DFT results

1. the reaction MoO(OH)Br2* → MoOBr2* + OH* on Mo(111): optB88-vdW//rev-vdW-DF2 (remark: this method puts whole depositions too far uphill) ΔE_rxn (species adsorbed separately) -0.33 eV
2. OH-terminated amorphous SiO2 (4.1 OH nm⁻²), reaction Hthd → thd* + H* (by O-H scission, opening one of the surface's Si-O bonds; Hthd = 2,2,6,6-tetramethyl-3,5-heptanedione (enol)), lateral cell area: 1.45 nm²: r2SCAN+rVV10 (remark: not checked against measurements; one patch of a glass that a learned potential made; the slab has a lower form) reaction energy from the separated reactants to the adsorbed products, with the surface annealed -0.61 eV
3. conversion of the ring species cyclo[C(CH)CCCCHCH]* to cyclo[C(C)CCCCHCH]* with release of H* onto Ru(10-15): rev-vdW-DF2 (remark: not checked against measurements) ΔE_rxn (species adsorbed separately) 0.01 eV
4. *CH3CH2C(O)CHCHCHCH + *O → *CH3CHC(O)CHCHCHCH + *OH on Ir(111): rev-vdW-DF2 (remark: not checked against measurements) ΔE_rxn (species adsorbed separately) -0.17 eV
5. reaction Rh(EtCp)(cod)* + O* → Rh(cyclo[CCH2CH2CHCHCH2CH2CH])(EtCp)* + OH* on Rh(211), cod: 1,5-cyclooctadiene: optB88-vdW//rev-vdW-DF2 (remark: this method puts whole depositions too far uphill) ΔE_rxn (species adsorbed separately) -0.54 eV
6. bare TiN(100) slab, reaction [C4H7O]* + Mo(PhEt)2 → [C4H7O]Mo(PhEt)* + PhEt (Mo(PhEt)2 = bis(ethylbenzene)molybdenum) at a full inhibitor layer of butanal (bound by butanal → C4H7O* + ½ H2; 5.6 per nm²), less one molecule per cell,, lateral cell area: 1.78 nm²: rev-vdW-DF2//r2SCAN+rVV10 (remark: not checked against measurements) overall energy change of reaction from isolated reactants to isolated products 1.41 eV
7. the reaction CH3NH* → CH3* + NH* on Co/Si-terminated CoSi(100): RPBE//rev-vdW-DF2 (remark: not checked against measurements) ΔE_rxn (species adsorbed separately) 0.32 eV
8. clean W(110), reaction AlMe2(OiPr) → AlMe(OiPr)* + Me* (AlMe2(OiPr) = isopropoxodimethylaluminium) at a full inhibitor layer of bis(dimethylamino)dimethylsilane (bound by SiMe2(NMe2)2 → SiC4H12N* + C2H6N*; 1.3 per nm²), lateral cell area: 1.48 nm²: r2SCAN+rVV10 (remark: not checked against measurements; other bonds change too; the inhibitors move aside, over an unknown barrier) reaction energy to the adsorbed products, relative to the separated reactants -1.29 eV
9. reaction HBr* → Br* + H* on Si-terminated C54-TiSi2(111) precovered with 18.4 Si per nm², simulation cell of 1.36 nm² in the surface plane: optB88-vdW//rev-vdW-DF2 (remark: not checked against measurements; the surface itself rearranges; the layer rearranges into a lower form than its reference; an adsorbed state may be short-lived; the layer is metastable) ΔE_rxn (species adsorbed separately) -2.39 eV
10. clean Co(0001), reaction [C6H5N]H* + MoO2Cl2 → [C6H5N]MoO2Cl* + HCl at a full inhibitor layer of aniline (bound by aniline → C6H6N* + ½ H2; 2.0 per nm²), lateral cell area: 1.47 nm²: optB88-vdW//r2SCAN+rVV10 (remark: not checked against measurements) reaction energy to the adsorbed products, relative to the separated reactants -1.67 eV
11. In2O3 with an amorphous structure, reaction In-O + H2O → In-OH + H-O of one molecule with one In-O bond, single representative site, r(In–O) = 2.19 Å, 6 O on the attacked In, 4 In on the leaving O, angles to the bond 98°/106°/108°: rev-vdW-DF2 on r2SCAN+rVV10 geometries (remark: the same calculation in r2SCAN+rVV10 missed its lab check on reaction energies; a learned potential made the glass; other bonds change too; the search is unsure in glasses with a metal; the molecule falls apart with no barrier; the attacked bond doesn't fully break; counted from a lower form of the glass) ΔEr with respect to the isolated gas molecule and the empty glass host (exothermic if < 0) 1.29 eV
12. OH-terminated amorphous Ta2O5 (4.7 OH nm⁻²), reaction O-H* + HfCl4 → O-HfCl3* + HCl at a full inhibitor layer of butanethiol (bound by BuSH + OH* → C4H9S* + H2O; 3.1 per nm²), less one molecule per cell,, lateral cell area: 1.27 nm²: r2SCAN+rVV10 (remark: not checked against measurements; one patch of a glass that a learned potential made; the separated products may be too high; the slab has a lower form) overall energy change of reaction from isolated reactants to isolated products -0.70 eV